DFT results

HF bound to hydroxylated monoclinic HfO₂(001), areal density of bridging OH 7.6/nm², coverage 0.95 per nm², reacted: split into F (on Hf) and H (on O), 1 F-H bond opened
functional: rev-vdW-DF2//r2SCAN+rVV10
remark: not checked against measurements; other products may be lower
reactive adsorption energy from the gas (negative if exothermic): -1.42 eV

SiH₂Cl₂ on an otherwise clean Ta(110) surface, coverage 0.81 per nm², reacted: split into SiH (on Ta), H (on Ta) and 2 × Cl (on Ta), 1 Si-H and 2 Si-Cl bonds opened
functional: rev-vdW-DF2
remark: the same calculation in r2SCAN+rVV10 missed its lab check
reactive adsorption energy from the gas (negative if exothermic): -5.66 eV

HfCl4 adsorbed on bare amorphous Al2O3, coverage 0.90 per nm², reacted: split into HfCl3 (on Al and O) and Cl (on Al), 1 Hf-Cl bond opened
functional: HSE06-D3//r2SCAN+rVV10
remark: not checked against measurements; one small patch, and a learned potential made the glass; other products may be lower
reactive adsorption energy from the gas (negative if exothermic): -3.43 eV

HNEtMe adsorbed on α-cristobalite SiO2(101) with 4.9 single silanols per nm², coverage 0.61 per nm², reacted: C3H10N (with H from the surface, unbound)
functional: rev-vdW-DF2//r2SCAN+rVV10
remark: the same calculation in r2SCAN+rVV10 missed its lab check; other products may be lower
reactive adsorption energy from the gas (negative if exothermic): -1.01 eV

AlMe2(OiPr) adsorbed on Si(100)-(2×1), with one Cl on each dimer atom, coverage 0.85 per nm², reacted: split into AlC4H10OCl (with Cl from the surface, unbound) and CH3 (on Si), 1 Al-C bond opened
functional: ωB97M-V//r2SCAN+rVV10
remark: not checked against measurements; counts from the monomer, though the vapour can be largely dimers; other products may be lower
reactive adsorption energy from the gas (negative if exothermic): -1.53 eV

ZnMe2 adsorbed on bare β-Ga2O3(010), coverage 0.73 per nm², reacted: split into ZnCH3 (on O) and CH3 (on Ga), 1 Zn-C bond opened
functional: RPBE-D3//r2SCAN+rVV10
remark: not checked against measurements; the surface is metastable, as it has a lower form; other products may be lower
reactive adsorption energy from the gas (negative if exothermic): -2.49 eV

CF adsorbed on a bare TiN(100) slab, coverage 0.86 per nm², reacted: split into C (on N and Ti) and F (on Ti), 1 C-F bond opened
functional: rev-vdW-DF2
remark: the same calculation in r2SCAN+rVV10 missed its lab check; other products may be lower
reactive adsorption energy from the gas (negative if exothermic): -4.83 eV

GaEt3 adsorbed on bare Ge(100), with buckled dimers (p(2×2)), coverage 0.78 per nm², reacted: split into GaC4H10 (on Ge) and C2H5 (on Ge), 1 Ga-C bond opened
functional: RPBE-D3//r2SCAN+rVV10
remark: the same calculation in r2SCAN+rVV10 missed its lab check; other products may be lower
reactive adsorption energy from the gas (negative if exothermic): -1.85 eV

AlMe3 adsorbed on bare β-Si3N4(10-10), coverage 0.76 per nm², reacted: split into AlCH3 (on N) and 2 × CH3 (on Si), 2 Al-C bonds opened
functional: RPBE-D3//r2SCAN+rVV10
remark: not checked against measurements; counts from the monomer, though the vapour can be largely dimers
reactive adsorption energy from the gas (negative if exothermic): -7.65 eV

H₂O₂ on clean Ta-terminated θ-TaN(0001), coverage 1.12 per nm², reacted: split into 2 × OH (on Ta), 1 O-O bond opened
functional: vdW-DF2
remark: the same calculation in r2SCAN+rVV10 missed its lab check; the surface is metastable, as it has a lower form
reactive adsorption energy from the gas (negative if exothermic): -7.98 eV

acetic acid adsorbed on bare wurtzite ZnO(10-10), coverage 0.75 per nm², reacted: split into C2H3O2 (on Zn) and H (on O), 1 O-H bond opened
functional: rev-vdW-DF2//r2SCAN+rVV10
remark: not checked against measurements
reactive adsorption energy from the gas (negative if exothermic): -2.09 eV

PH₃ on W(110) precovered with 0.5 ML O in threefold hollow sites, (2×1) cell, coverage 0.88 per nm², reacted: split into PH2 (on W) and H (on W), 1 P-H bond opened
functional: r2SCAN+rVV10
remark: not checked against measurements; other products may be lower
reactive adsorption energy from the gas (negative if exothermic): -2.00 eV